Calculations on Hf at the bcc Mo Σ11 (332)[1-10] symmetric tilt boundary (one solute atom per 0.93 nm²) with PBEsol (remark: only its sign in r2SCAN was checked against measurements) yield a Rice-Wang embrittlement energy per solute atom, signed negative for embrittlers and positive for cohesion enhancers, solute at its lowest-energy site on either fracture surface of -0.21 eV.

With RPBE, we obtain for Mo at the Σ9 (114)[1-10] symmetric tilt grain boundary in fcc Ir (one solute atom per 1.25 nm²) (remark: only its sign in r2SCAN was checked against measurements; the parted cell's thin grains changed as it relaxed) a Rice-Wang change in work of separation per solute atom, solute left in its as-cleaved position (negative if embrittling) of 0.71 eV.

With RPBE, we obtain for indium at the (10-13)[1-210] symmetric tilt grain boundary in hcp ruthenium (one solute atom per 0.67 nm²) (remark: only its sign in r2SCAN was checked against measurements) a Rice-Wang embrittlement energy per solute atom, signed negative for embrittlers and positive for cohesion enhancers, solute at its lowest-energy site on either fracture surface of -1.84 eV.